DFT results

r²SCAN+rVV10 predicts that an individual Mo adatom on Cu(111) in the presence of 0.25 ML of coadsorbed N (remark: this method missed its lab check on metal adatoms; the added element's arrangement is assumed; one such structure, met by chance) has an adsorption energy referenced to the free atom, for the incorporated or reconstructed state of -8.591 eV.

RPBE gives an isolated Co adatom on Co(0001) with in-surface In at a concentration of 1/4 ML (remark: the same calculation in r2SCAN+rVV10 missed its lab check on metal adatoms; the added element's arrangement is assumed; one such structure, met by chance) an adsorption energy referenced to the free atom, for the incorporated or reconstructed state of -4.321 eV.